Within HSE06 on r2SCAN geometries, a Ga atom (bonded to 4 O; 3.76 Å from the defect) at an O vacancy holding one H (charge +1; as H on metal; the missing O was bonded to 2 Ga and 1 Zn; nearest metals Ga at 1.9 Å, Zn at 2.4 Å, Ga at 2.9 Å, Ga at 3.0 Å and In at 3.5 Å) in InGaZnO4 in the amorphous phase (remark: such values missed their lab check; a learned potential made the glass) is found to have a ⁷¹Ga NMR quadrupolar coupling parameter C_Q of 14.8 MHz.
zinc-blende Al0.67Sc0.33N doped with 6.25% Ca on the cation sublattice and compensated by 2.08% vacancies on the N sublattice (relaxed lattice parameters and positions (zero stress), one Al29Sc16Ca3N47 SQS, no configurational averaging) was studied in PBEsol (remark: not checked against measurements), where its cell length a equals 4.587 angstrom.
Cu_i in monoclinic hafnia (space group P21/c) (lowest-energy structure taken separately for each charge) was studied in DD-r2SCAN (remark: not checked against measurements), where its (+1/−1) transition level above the valence band equals 5.41 eV, its rate of change with pressure of ET − EV for the (+1/-1) level equals 22 meV/GPa and its pressure coefficient of EC − ε(+1/-1) equals -14 meV/GPa.
An ordered monolayer of the phosphonic acid C6H6F9O3P (R-PO(OH)2 → RPO3H* + ½ H2, R = 1H,1H,2H,2H-perfluorohexyl) on pristine (111) facet of Cu (3.64 molecules per square nanometre, with 2 in the computational cell) was studied in optB88-vdW on rev-vdW-DF2 geometries (remark: not checked against measurements; noisy by about 0.05 eV), where its substrate workfunction (WF) before SAM deposition equals 5.06 eV.